Calculated properties

With r2SCAN+rVV10, we obtain for Bi2Sb2S3Te3 in R-3m ([1-100], [0001] shear strain component = +6.75%) a computed electronic band gap of 0.00 eV. With DD-RSH-CAM, we obtain for CdAlSbS in R3m a computed electronic band gap of 1.21 eV. With HSE06 hybrid DFT, we obtain for Cd2Mg2SeTe3 in Pmm2 a computed electronic band gap of 2.11 eV. With HSE06 hybrid DFT, we obtain for Hf3SiO8 in P-43m (using the Hf3GeO8 cell parameters) a computed electronic band gap of 5.92 eV. With PBE0-1/3, we obtain for YAgF4 in P4/mmm (using the LaAgF4 cell parameters) a computed electronic band gap of 6.40 eV. Calculations on Nb3C2 in R3m with HISS yield a computed electronic band gap of 0.00 eV. With MS-PBEl, we obtain for W2NbIr in P42/mmc (using the Ta2NbIr cell parameters) a computed electronic band gap of 0.00 eV. With r2SCAN+D3(BJ), we obtain for 3R-NbSe2 (-0.5% equibiaxial strain in (0001)) a computed electronic band gap of 0.00 eV. Experiment gives unstrained NbSe2 (2H, P63/mmc) a band gap of 0 eV (a metal, no gap). Calculations on BeHgZnS3 in Imm2 with HSE06 hybrid DFT yield a computed electronic band gap of 2.34 eV. With GGA-PBEsol, we obtain for Al2AsSb in P3m1 a computed electronic band gap of 0.31 eV. With M05-2X, we obtain for LaAuSe2 in C2/m a computed electronic band gap of 4.33 eV. With r2SCAN meta-GGA, we obtain for CaScCu2Pb2 in P-3m1 (+0.5% biaxial strain in the (0001) plane) a computed electronic band gap of 0.00 eV. With GGA-PBEsol, we obtain for Mg2ZrIn in C2/m a computed electronic band gap of 0.00 eV. With N12, we obtain for AuBO2 in Fmmm a computed electronic band gap of 1.40 eV. With DD-RSH-CAM, we obtain for CsKPbF6 in P3m1 (ε_biax = -3% in the (0001) plane, all other strains zero) a computed electronic band gap of 8.98 eV. Calculations on Sr2H2O2ClBr in P3m1 with DSH yield a computed electronic band gap of 7.64 eV.